{"formula": "ordered Hf0.5Zr0.5O2", "sg": "#7", "case": "H(i)–Ti(Hf) complex, polar orthorhombic phase, Hf and Zr in alternate (001) planes, charge 0, spin 1/2, about C1 symmetry, nucleus: Zr with 7 O at 2.04 to 2.26 Å, 3.33 Å from the atom with the most spin", "xc": "HSE06", "remark": "not checked against measurements", "quadrupolar coupling constant of ⁹¹Zr [MHz]": 16.3, "EFG asymmetry parameter η": 0.89}
{"formula": "ZrB2", "sg": "#191", "case": "Mn(Zr) center", "xc": "PBEsol on r2SCAN geometries", "remark": "not checked against measurements; may not be converged with the cell's size", "Mn impurity formation energy, referenced to bulk Mn and bulk Zr [eV]": 3.70}
{"formula": "zircon (ZrSiO4)", "case": "P(Si)–P(Si) complex, minimum-energy configuration at every charge state", "xc": "DD-r2SCAN", "remark": "not checked against measurements", "algebraically smallest eigenvalue of Pij, the elastic dipole tensor, in the 0 charge state (positive if the crystal expands) [eV]": 2.6, "P2 (q = 0), elastic dipole tensor eigenvalue with P1 ≤ P2 ≤ P3 (positive for expansion) [eV]": 3.9, "P1 in the 0 charge state (elastic dipole principal values ordered P1 ≥ P2 ≥ P3, positive for dilatation of the crystal) [eV]": 7.4}
{"formula": "ZnInGaO4", "sg": "#160", "case": "Mn(In) center, ordered structure, charge state +1, 3 unpaired electrons, phonon-carrier scattering neglected, defect concentration 1×10²⁰ cm⁻³, directionally averaged", "xc": "PBEsol (partly with r2SCAN force constants) + T-matrix and Boltzmann transport", "remark": "the same calculation in r2SCAN missed its lab check on dopants that give free carriers; the defect's scattering is probably a little low; leaves out scattering by the defect's spin or reorientation; the change in the bonds probably reaches beyond the atoms calculated; the real, disordered material conducts heat much less well", "phonon thermal conductivity kph at 300 K for a Casimir length of 20 nm [W/(m·K)]": 4.96, "phonon thermal conductivity kph at 300 K for a Casimir length of 100 nm [W/(m·K)]": 8.57, "phonon thermal conductivity kph at 300 K for a Casimir length of 1000 nm [W/(m·K)]": 14.4}
{"formula": "amorphous indium zinc oxide with an atomic In:Zn ratio of 1:5", "case": "Zn atom (bonded to 4 O; 3.38 Å from the defect) at an O vacancy with one H 2.6 Å away (charge +1; as H on metal; the missing O was bonded to 1 In and 3 Zn; the metals nearest to the vacant site are Zn at 2.4 Å, Zn at 2.6 Å, Zn at 2.7 Å, In at 2.9 Å and Zn at 3.1 Å)", "xc": "r2SCAN", "remark": "not checked against measurements; a learned potential made the glass; includes a lasting rearrangement of the glass; without the cell's charged background, about 0.2 eV higher per unit of positive charge; with the core hole its sign may differ", "initial-state contribution to the Zn 1s binding energy shift from the average over Zn atoms in the defect-free film [eV]": 0.01, "initial-state chemical shift of the Zn 1s XPS binding energy from the same atom's defect-free value [eV]": 0.17}
{"formula": "the aqueous oxidation of the Si-Sb bond of SiH2(OH)-SbH2 (a cluster model of antimony-doped silicon) by peracetic acid", "case": "3 further explicit waters, etchant at 1 mol/L, multistep oxidation", "xc": "ωB97M-V/C-PCM//B3LYP-D4", "remark": "this method missed its lab check; in ωB97M-V/SMD it lies below a neighboring minimum, so is no barrier from that side", "G(TS1) − G(separated reactants) for Si–O bond formation with H transfer at 25 °C [kJ/mol]": 81.3}
{"formula": "non-crystalline In–Ga–Zn oxide with [In]:[Ga]:[Zn] = 4:1:1", "case": "In atom (bonded to 5 O and 1 H; to 6 O without the defect; 1.84 Å from the defect) at interstitial H (charge -1; as H on metal; nearest metals Zn at 1.8 Å, In at 1.8 Å, Zn at 3.2 Å, Ga at 3.4 Å and Ga at 3.7 Å)", "xc": "HSE06 on r2SCAN geometries", "remark": "such values missed their lab check, which had only other elements; a learned potential made the glass; usually not the lowest form at this charge; includes a lasting rearrangement of the glass", "C_Q(¹¹⁵In) [MHz]": 200}
{"formula": "the second transition state in the aqueous cleavage of the Si-Ge bond of SiH(GeH3)(OH)-GeH3 (a cluster model of SiGe) by HF2⁻ with NH4⁺", "case": "3 further explicit waters, etchant at 1 mol/L, its parts already together, associative path; at this point: Si-Ge breaks", "xc": "ωB97M-V/SMD//B3LYP-D4", "Si–Ge(leaving group) Wiberg bond index": 0.25, "intrinsic atomic orbital partial charge on the central silicon atom [e]": 1.23, "IAO charge on the leaving Ge [e]": -0.34}